DFT results

Calculations on a niobium-on-hafnium substitution in perovskite CaHfS3 with HSE06 yield a transition level above valence band (+1/0) of 1.25 eV, a transition level below conduction band (+1/0) of 1.09 eV, a transition level above valence band (0/-1) of 1.73 eV, a transition level below conduction band (0/-1) of 0.61 eV, a transition level above valence band (-1/-2) of 2.26 eV and a transition level below conduction band (-1/-2) of 0.08 eV.
With HSE06, we obtain for the (010) surface of Cu6Zn3Sn3Se4S8 (space group Cm) (Cu6S6-terminated, with Zn3Sn3Se4S2 beneath, from the bulk band edges) an ionization energy of 6.08 eV.
Calculations on Si at infinite dilution in Bi8Se9 (space group R-3m) with r2SCAN+rVV10 (remark: it replaces Bi; with a chemical potential of 0.0 eV for the replaced atom) yield a heat of solution from its element of 1.01 eV.
Calculations on the (103) surface of BaNiCuAs2 (space group I-4m2) (Ni-terminated, with As beneath) with r²SCAN yield a work function of 3.67 eV.
With HSE06, we obtain for Al on C's site next to interstitial C in C (space group Fd-3m) (remark: the host may rearrange around Al_C–C_i(-3)) a binding energy (positive if they attract) (Al_C(-1) + C_i(-2) → Al_C–C_i(-3)) of 2.26 eV.
With r²SCAN, we obtain for the (111) surface of NiGaCr4Se8 (space group F-43m) (Cr-terminated, with Ni beneath, from the bulk band edges) an electron affinity of 3.62 eV.
Calculations on the (110) surface of AuSnAs (space group C2) (ending in half a plane of Sn over Au) with r2SCAN+rVV10 yield a work function of 4.55 eV.
With r2SCAN with HSE06 band edges, we obtain for Li on Sr's site in scheelite SrWO4 (space group I41/a) a unpaired electrons (charge +1) of 0.00, a unpaired electrons (charge 0) of 1 and a unpaired electrons (charge -1) of 0.00.